PBE run on 2H-CuFeO2 (P63/mmc) finished: ρ = 5.41 g/cm^3, E_compound − E_competing phases = 43 meV per atom, cohesive energy (E_coh) = 4.57 eV atom⁻¹; vs expt.: CuFeO2 (delafossite, R-3m): density = 5.52 g/cm³ (synthetic)
r2SCAN run on CaMg2F6 (P63/mcm) finished: ρ = 2.97 g/cm^3, E_compound − E_competing phases = 39 meV per atom, cohesive energy (E_coh) = 5.13 eV atom⁻¹
r²SCAN+U run on MnV₂F₆ (No. 136) finished: ρ = 3.92 g/cm^3, E_compound − E_competing phases = 2 meV per atom
PBE run on Na₃Fe₂SbO₆ (No. 12) finished: ρ = 4.72 g/cm^3, E_compound − E_competing phases = 75 meV per atom, cohesive energy (E_coh) = 4.25 eV atom⁻¹, Fermi-level density of states = 0.27 per eV per atom
r2SCAN run on Li₂Zr₃Ge₃ (No. 193), spin-paired calculation finished: ρ = 5.63 g/cm^3, cohesive energy (E_coh) = 4.61 eV atom⁻¹, Fermi-level density of states = 0.21 per eV per atom
r2SCAN run on Y₂In₃Pb₃ (No. 47) finished: ρ = 8.89 g/cm^3, E_compound − E_competing phases = 18 meV per atom, cohesive energy (E_coh) = 3.42 eV atom⁻¹, Fermi-level density of states = 0.42 per eV per atom
r²SCAN+U run on brownmillerite Sr₂Co₂O₅ (No. 46) finished: ρ = 5.24 g/cm^3, E_compound − E_competing phases = 8 meV per atom
r²SCAN+U run on Ba₂MnSiO₆ (No. 15) finished: ρ = 5.23 g/cm^3, E_compound − E_competing phases = 79 meV per atom